DFT results

NiPt (11$\bar{2}$0) surface [R$\bar{3}$m, No. 166], thickness t = 8.0 Å
functional: PBEsol
total magnetic moment per atom: 0.57 Bohr magnetons per atom

SrCd2P2 [C2/m]
functional: PET-MAD-S 1.6 (machine-learned potential)
volume per atom: 24.0 Å³ per atom

Ba2ZrPbO6 [P4/mmm], Al substituting for Zr, 1 in 4
functional: PBE
length of lattice vector a: 5.993 angstrom
lattice constant c: 4.270 angstrom
mean dopant-site bond length (CN = 6): 1.995 angstrom
relative change in volume per atom: -2.113 %

Si$_2$CGe (11$\bar{2}$0) surface [R3m, No. 160], thickness t = 6.8 Å
functional: PBE+D3(BJ)
remark: doubtful: it includes the strain energy of another functional's geometry
specific surface energy: 0.74 J/m^2

BiSbTe$_3$ [P2/m, No. 10]
functional: PBE+D3(BJ)
remark: doubtful: the gap is so narrow that the bands may be crossed or inverted
computed band gap: 0.06 eV

VRh$_2$Sn (1 0 0) surface [I4/mmm, No. 139], thickness t = 8.0 Å
functional: r2SCAN
mean density of states in a window of roughly ±0.2 eV centred on E$_F$: 0.651 states/eV per atom
spin polarization near the Fermi level: 12.01 %
highest spin magnetic moment among all atomic sites: 2.027 μ_B

ordered Hf$_{0.25}$Zr$_{0.75}$Mn$_2$ [P3m1, No. 156]
functional: SevenNet-0 (machine-learned potential)
volume per atom: 14.4 Å³ per atom

InGa$_2$Al$_3$As$_4$P$_2$ [P1, No. 1]
functional: GFN1-xTB (tight binding)
highest Γ-point phonon frequency of the simulation cell: 398.6 1/cm
energy relative to the composition-weighted average of InGa$_2$Al$_3$P$_6$ and InGa$_2$Al$_3$As$_6$ in their Cm forms: -20.80 meV per atom